formula & case & method & remark & result \\
\hline
amorphous oxide of In and Zn in the atomic ratio 2:1 & O atom (bonded to 1 In and 3 Zn; 3.69 Å from the defect) at interstitial H (charge -1; as a hydroxyl; nearest metals Zn at 2.2 Å, In at 2.3 Å, In at 2.4 Å, In at 2.6 Å and Zn at 2.7 Å) & HSE06 on r2SCAN geometries & such values missed their lab check; a learned potential made the glass; it may ionize in a larger cell; metals trap two of the electrons, and in HSE06 such forms are almost never as stable as charge +1; includes a lasting rearrangement of the glass & C_Q(¹⁷O) -2.67 MHz \\
amorphous Ga-Zn oxide (Ga:Zn = 1:1) & O atom (bonded to 2 Ga and 1 Zn; 2.67 Å from the defect) at an O vacancy holding two H (charge 0; as two H on metals; the missing O was bonded to 2 Ga and 1 Zn; nearest metals Ga at 1.7 Å, Ga at 2.9 Å, Ga at 3.1 Å, Zn at 3.6 Å and Ga at 3.7 Å) & r2SCAN meta-GGA & such values missed their lab check; a learned potential made the glass; includes a lasting rearrangement of the glass & C_Q(¹⁷O) 5.37 MHz; EFG tensor asymmetry 0.34 \\
amorphous In-Zn oxide (In:Zn = 1:5) & O atom (bonded to 1 In and 2 Zn; 3.77 Å from the defect) at interstitial H (charge +1; as a hydroxyl; nearest metals Zn at 2.4 Å, Zn at 2.5 Å, Zn at 2.5 Å, Zn at 2.6 Å and In at 2.7 Å) & HSE06 on r2SCAN geometries & such values missed their lab check; a learned potential made the glass; the sign means little, as η is near 1 & C_Q(¹⁷O) -3.59 MHz \\
amorphous oxide of Ga and Zn in the atomic ratio 1:5 & O atom (of a hydroxyl; neighbours Zn at 1.97 Å (which has 4 O), Zn at 2.06 Å (3 O), Zn at 2.36 Å (5 O); H at 0.984 Å; 0.98 Å from the defect) at interstitial H (charge -1; as a hydroxyl; nearest metals Zn at 2.5 Å, Zn at 2.6 Å, Zn at 2.7 Å, Zn at 2.8 Å and Zn at 2.9 Å) & HSE06 on r2SCAN geometries & such values missed their lab check; a learned potential made the glass; metals trap two of the electrons, and in HSE06 such forms are almost never as stable as charge +1; includes a lasting rearrangement of the glass & C_Q(¹⁷O) -5.74 MHz; EFG tensor asymmetry 0.53 \\
amorphous oxide of In and Ga in the atomic ratio 1:5 & O atom (bonded to 3 Ga; 1.72 Å from the defect) at an O vacancy (charge +2; the missing O was bonded to 3 Ga; nearest metals Ga at 1.9 Å, Ga at 1.9 Å, Ga at 2.0 Å, Ga at 3.5 Å and Ga at 3.6 Å) & HSE06 on r2SCAN geometries & such values missed their lab check; a learned potential made the glass & C_Q(¹⁷O) 5.00 MHz \\
amorphous oxide of In and Ga in the atomic ratio 2:1 & O atom (bonded to 4 In; 3.12 Å from the defect) at an O vacancy holding one H (charge +1; as H on metal; the missing O was bonded to 2 In and 1 Ga; nearest metals In at 1.9 Å, Ga at 2.0 Å, In at 2.5 Å, In at 3.4 Å and In at 3.4 Å) & LAK on r2SCAN geometries & such values missed their lab check; a learned potential made the glass; the sign means little, as η is near 1 & C_Q(¹⁷O) -1.68 MHz \\
amorphous mixed oxide of indium, gallium and zinc in the atomic proportions 3:1:1 & O atom (bonded to 1 In and 2 Ga; 2.67 Å from the defect) at an O vacancy holding one H (charge +1; as H on metal; the missing O was bonded to 3 In and 1 Zn; nearest metals In at 2.1 Å, In at 2.2 Å, Zn at 2.2 Å, In at 2.4 Å and Ga at 2.9 Å) & LAK on r2SCAN geometries & such values missed their lab check; a learned potential made the glass & C_Q(¹⁷O) 4.61 MHz \\
amorphous mixed oxide of indium, gallium and zinc in the atomic proportions 1:4:1 & O atom (bonded to 1 In and 3 Ga; 3.68 Å from the defect) at interstitial H (charge +1; as a hydroxyl; nearest metals Ga at 2.4 Å, In at 2.8 Å, Ga at 2.8 Å, Ga at 3.0 Å and In at 3.1 Å) & r2SCAN meta-GGA & such values missed their lab check; a learned potential made the glass & C_Q(¹⁷O) 3.24 MHz; EFG tensor asymmetry 0.78 \\
amorphous Ga-Zn oxide (Ga:Zn = 2:1) & O atom (bonded to 2 Ga and 1 Zn at 1.84 to 1.97 Å) (the higher in coupling of 2 such), defect-free, quenched sample 6 & HSE06 on r2SCAN geometries & such values missed their lab check; a learned potential made the glass & C_Q(¹⁷O) 5.44 MHz \\
amorphous mixed oxide of indium, gallium and zinc in the atomic proportions 1:1:4 & O atom (bonded to 1 In, 1 Ga and 1 Zn; 2.59 Å from the defect) at interstitial H (charge -1; as H on metal; nearest metals In at 1.8 Å, In at 2.1 Å, Zn at 2.2 Å, Zn at 2.4 Å and Zn at 3.2 Å) & HSE06 on r2SCAN geometries & such values missed their lab check; a learned potential made the glass; usually not the lowest form at this charge & C_Q(¹⁷O) 4.07 MHz \\
amorphous mixed oxide of indium, gallium and zinc in the atomic proportions 2:1:3 & O atom (bonded to 2 In and 1 Zn at 1.93 to 2.07 Å), pristine, quenched model 5 & r2SCAN meta-GGA & such values missed their lab check; a learned potential made the glass & C_Q(¹⁷O) 5.31 MHz; EFG tensor asymmetry 0.27 \\
amorphous oxide of In and Ga in the atomic ratio 1:2 & O atom (bonded to 1 In and 2 Ga; 2.68 Å from the defect) at an O vacancy holding one H (charge +1; as H on metal; the missing O was bonded to 1 In and 2 Ga; nearest metals Ga at 1.7 Å, In at 2.0 Å, Ga at 2.6 Å, Ga at 3.3 Å and In at 3.4 Å) & LAK on r2SCAN geometries & such values missed their lab check; a learned potential made the glass & C_Q(¹⁷O) 4.68 MHz \\
amorphous In2O3 & O atom (bonded to 4 In; 2.91 Å from the defect) at an O vacancy holding two H (charge +2; as one H on metal and a hydroxyl; the missing O was bonded to 3 In; nearest metals In at 2.2 Å, In at 2.3 Å, In at 2.4 Å, In at 3.2 Å and In at 3.2 Å) & HSE06 on r2SCAN geometries & such values missed their lab check; a learned potential made the glass & C_Q(¹⁷O) -1.17 MHz \\
amorphous mixed oxide of indium, gallium and zinc in the atomic proportions 4:1:1 & O atom (bonded to 4 In at 2.11 to 2.53 Å), pristine, quenched model 7 & r2SCAN meta-GGA & such values missed their lab check; a learned potential made the glass & C_Q(¹⁷O) 2.72 MHz; EFG tensor asymmetry 0.29 \\
amorphous mixed oxide of indium, gallium and zinc in the atomic proportions 1:3:2 & O atom (bonded to 1 In and 2 Zn; to 1 In and 3 Zn without the defect; 3.45 Å from the defect) at an O vacancy with one H 3.9 Å away (charge -1; as H on metal; the missing O was bonded to 2 Ga and 1 Zn; the metals nearest to the vacant site are Zn at 1.2 Å, Ga at 1.8 Å, Ga at 2.2 Å, Zn at 3.1 Å and Zn at 3.6 Å) & r2SCAN meta-GGA & such values missed their lab check; a learned potential made the glass; metals trap two of the electrons, and in HSE06 such forms are almost never as stable as charge +1; includes a lasting rearrangement of the glass & C_Q(¹⁷O) -5.76 MHz; EFG tensor asymmetry 0.81 \\
amorphous oxide of Ga and Zn in the atomic ratio 5:1 & O atom (bonded to 4 Ga at 1.85 to 2.18 Å), pristine, quenched model 4 & HSE06 on r2SCAN geometries & such values missed their lab check; a learned potential made the glass & C_Q(¹⁷O) 4.25 MHz \\